Crystal & Space group & Case & Method & Remark & Surface energy [J/m²] \\
\hline
(11$\bar{2}$0) YbTlSSe surface & R3m, No. 160 & 8.4-Å-thick slab & PBE & - & 0.26 \\
(1 0 0) Na$_5$ClBr$_4$ surface & I4/mmm, No. 139 & 4.2-Å-thick slab & PBE & - & 0.22 \\
(0001) ilmenite CdSnO$_3$ surface & - & 5.0-Å-thick slab & PBE & doubtful: it includes the strain energy of another functional's geometry & 0.62 \\
(0 0 1) MoAlB MAB phase surface & - & 4.6-Å-thick slab & PET-OMAD-S (machine-learned potential) & - & 2.83 \\